r²SCAN predicts that Mg substituting for Ru at the Σ3 (112)[1-10] symmetric tilt grain boundary in CsCl-type RuAl (1.15 solute atoms per nm²) has a d<sub>min</sub>(Mg-Ru) of 2.59 Å, a d<sub>min</sub>(Mg-Al) of 2.65 Å, a q<sub>Bader</sub>(Mg solute) of 1.58 e and a change in grain boundary normal expansion with respect to the clean boundary of 0.03 Å.